Simulation summary

When Sc2InAlGaN5 (C2/m) is calculated with DFT-LDA, the hole mass (harmonic mean over directions) is 0.676 m_e.

When a (1 0 0)-oriented O6 Sn1 Sr2 Ti1 surface (No. 87) (5.7 Å thin film) is calculated with DFT (PBE), the electron affinity is 2.49 eV.

We ran PET-OMAD-S (machine-learned potential) on C1 N2 Nb1 W2 (No. 8) and found that its formation energy is -0.66 eV per atom.

When the neutral point defect V_Zr in Hf1 N3 Ti1 Zr1 (No. 156) (24-atom cell, chemical potentials of the pure elements) is calculated with DFT (PBE), the formation energy is 2.48 eV.